| formula | symmetry | system | theory | remark | result |
|---|---|---|---|---|---|
| c-[C(CHCH<sub>2</sub>)CCCHCH] adsorbed on NiAl(100) with Al termination | - | - | rev-vdW-DF2 | - | closest C(ads)–Al(surf) contact 1.93 angstrom; maximum C-C bond length within the adsorbate 1.55 angstrom |
| AlTi<sub>2</sub>C | P6<sub>3</sub>/mmc | vacancy-mediated rhenium diffusion, on Al's site, paired with a vacancy of Al | RPBE on r²SCAN geometries | the same calculation in r2SCAN missed its lab check; diffusion in real samples may be far faster | E<sub>a</sub> for diffusion, equilibrium c<sub>v</sub>, vs. bulk Al 3.32 eV |
| bare TiN(100) | - | ordered monolayer of the carboxylic acid C12H24O3 (R-COOH → RCOO* + ½ H2, R = 11-hydroxyundecyl), 4.48 molecules per nm², 2 per cell | rev-vdW-DF2 | not checked against measurements | energy of reaction per attached molecule starting from the unfunctionalised substrate and the gas (negative if downhill) -3.24 eV; area-normalized reaction energy with respect to the uncoated substrate and the vapor (negative values favorable) -14.5 eV/nm²; φ (uncoated substrate) 3.19 eV |
| Si<sub>4</sub>O<sub>5</sub>N<sub>2</sub>/Si(001) | - | Si atom (bonded to 1 N at 1.80 Å and 3 Si at 2.29 to 2.45 Å; 1.0 Å from the defect's centre; 1.3 Å into the amorphous Si4O5N2 from the interface) at an N vacancy (charge -1; 1.6 Å into the amorphous Si4O5N2 from the interface) in a stack | HSE06 ΔSCF | atoms' shifts narrowly missed their lab check; one small model of the interface; the frozen core made Si's shifts 12% too large in test molecules; includes this model's interface dipole; not converged with the cell's size | ΔE<sub>B</sub>(Si 2p) referenced to the mean E<sub>B</sub> inside the Si without the defect 0.42 eV |
| Ge(111), with one H on each top Ge atom | - | etch step (*Ge)3GeH + MeOH(g) → (*Ge)3Ge(OCH3) + H2(g) (MeOH replacing H), 1.25 nm² cell | HSE06-D3(BJ)//r²SCAN+rVV10 with a CCSD(T) cluster correction | not checked against measurements | reactant adsorption energy (negative if bound) -0.19 eV; overall reaction energy (isolated reactants to isolated products) -0.10 eV; E(adsorbed products) − E(separated reactants) -0.17 eV; E<sub>des</sub> of the gaseous product 0.07 eV |
| conversion of H<sub>2</sub>O<sub>2</sub> and Si(OH)<sub>3</sub>(SiH<sub>2</sub>SiH<sub>3</sub>) to H<sub>2</sub>O and Si(OH)<sub>3</sub>(OSiH<sub>2</sub>SiH<sub>3</sub>) in an aqueous medium | - | undissociated molecules at 1 mol/L in pure water, no explicit solvent | r²SCAN-D4/SMD//B3LYP-D4 | checked against only a few measurements | ΔG<sub>rxn</sub> at 25 °C -523.3 kJ/mol |
| the aqueous cleavage of the Si-N bond of SiF3-NHBH2 (a cluster model of SiBN) by HF | - | 3 further explicit waters, etchant at 1 mol/L, associative path | r²SCAN-D4/SMD//B3LYP-D4 | this method missed its lab check; ωB97M-V's Si-N barriers are far below those from measured etch rates | overall free-energy barrier ΔG‡ (25 °C, largest climb from the reactants or any earlier minimum) 36.7 kJ/mol; lg(k/s⁻¹) per bond from Eyring theory at 25 °C and c(etchant) = 1 mol/L 6.4 |
| Si(110), with one H on each top Si atom | - | recoil ejection of H from the surface, kick 50° from the outward normal at a random open azimuth to the H atom, which has 1 H-Si bond to the surface and is outermost, 1.25 nm² cell at 0 K | r²SCAN molecular dynamics | this method missed its lab check on differences between elements' cohesive energies; from the kinematics of one elastic head-on hit from behind, so not a sputtering threshold | minimum incident He ion energy to reach the recoil threshold 6.26 eV; minimum incident Ne ion energy to reach the recoil threshold 22.2 eV; minimum incident Ar ion energy to reach the recoil threshold 41.9 eV; minimum incident Kr ion energy to reach the recoil threshold 85.7 eV; minimum incident Xe ion energy to reach the recoil threshold 133 eV; knock-on threshold (incident electron energy) 1.85 keV |
| hcp-Ru Σ7 (0001) twist GB with Ag at the boundary | - | substituting for Ru, 0.75 solute atoms per nm² | LAK + Landauer transport | the same calculation in r2SCAN missed its lab check on pure metals' clean boundaries; may not be converged | excess specific resistance relative to the clean boundary 0.006 fΩ m²; specific resistance (resistance × area) 0.639 fΩ m²; mean reflection coefficient for electrons 52.0 %; specific Landauer conductance (per unit area) 0.8134 ×10¹⁵ S/m² |
| vacant Si site near the interface between a SiO<sub>2</sub> overlayer and Si<sub>0.75</sub>Ge<sub>0.25</sub>(110) constrained to the in-plane lattice of Si | - | 8.5 Å into the Si0.75Ge0.25 from interface 2, at a site bonded to 1 Ge + 3 Si | HSE06 | one site in one model; this method missed its lab check | isotropic hyperfine coupling constant A<sub>iso</sub> of the 29Si nucleus with the most spin density, charge state -1 -414.5 MHz |
| amorphous InGaO_x (In/Ga = 1/5) | - | Ga atom (bonded to 4 O; 3.47 Å from the defect) at an O vacancy holding one H (charge -1; as H on metal; the missing O was bonded to 3 Ga; nearest metals Ga at 1.4 Å, Ga at 1.9 Å, Ga at 2.0 Å, Ga at 3.2 Å and Ga at 3.5 Å) | HSE06 on r²SCAN geometries | such values missed their lab check; a learned potential made the glass; metals trap two of the electrons, and in HSE06 such forms are almost never as stable as charge +1 | ⁷¹Ga QCC (C_Q) -19.8 MHz |
| short-circuited TiC(111)/HfO<sub>2</sub>(001)/TiC(111) capacitor with a polar Pca2_1 film and C-terminated electrodes | - | 8 cation planes thick, rock-salt TiC strained to fit the film, single domain, polarization counted from cubic fluorite | PBEsol on r²SCAN+rVV10 geometries | not checked against measurements; an electrode reconstructed; an interface reacted | out-of-plane electric field E<sub>film</sub> (negative if opposed to the polarization P) 6.5 MV/cm |
| hydrogenated amorphous SiC with 42 atomic percent hydrogen (simulated as Si<sub>40</sub>C<sub>44</sub>H<sub>60</sub>) | - | reaction Si-CH3 + H2S → Si-SH + CH4 of one molecule with one Si-CH3 bond, at one 1.87 Å bond picked for a low transition state, with the attacked Si bonded to 1 H and 3 C, and the leaving C to 3 H and 1 Si at angles of 107°, 112° and 114° to the bond | r²SCAN+rVV10 | barely checked against measurements; the glass is a bond-switching model; probably about 0.2 eV too low, to judge by coupled cluster on molecules | energy of the transition state with respect to the separated reactants (free molecule and glass) 1.86 eV; barrier height from the molecule's lowest-energy configuration adjacent to the bond 1.92 eV |
| Si vacancy containing 3 H atoms close to the interface between HfSiO<sub>4</sub> and the underlying Si(001) | - | 3.1 Å into the Si from interface 1, the upper (001) face of Si against HfSiO4 | HSE06 | one site in one model; this method missed its lab check | trap energy E<sub>T</sub> − E<sub>V</sub> for the +1/0 transition, referenced to the Si valence band 0.26 eV; trap energy E<sub>T</sub> − E<sub>V</sub> for the 0/-1 transition, referenced to the Si valence band 0.95 eV |
| (-111) surface of monoclinic HfO<sub>2</sub>, hydroxylated with 2.3 terminal and 2.3 bridging OH groups per nm², after exchange of OH for Br at 0.8 per nm² | - | recoil ejection of Br from the surface, kick along the outward normal to the Br atom, which has 3 Br-Hf bonds to the surface and is outermost, 1.31 nm² cell at 0 K, one trajectory after a recoil of 5.641 eV | r²SCAN molecular dynamics | - | force on bromine directed back towards the surface at 14.8 fs 1.30 eV/Å; force on bromine directed back towards the surface at 29.8 fs 1.24 eV/Å; force on bromine directed back towards the surface at 44.8 fs 1.00 eV/Å; force on bromine directed back towards the surface at 61.3 fs 0.78 eV/Å; force on bromine directed back towards the surface at 79.3 fs 0.62 eV/Å |
| clean W(100) | - | one impact of a neutral 8 eV He atom, incident along the normal, on a line that passes 1.29 Å from W at the top and 1.64 Å from W at the top, slab at 0 K, depths below the host's highest atom, negative above it | r²SCAN molecular dynamics | one trajectory, not a mean | increase in potential energy at t = 0.7 fs 0.05 eV; increase in potential energy at t = 4 fs 0.19 eV; increase in potential energy at t = 7.4 fs 0.55 eV; increase in potential energy at t = 10.9 fs 1.49 eV; increase in potential energy at t = 14.9 fs 4.55 eV; increase in potential energy at t = 20.6 fs 5.61 eV |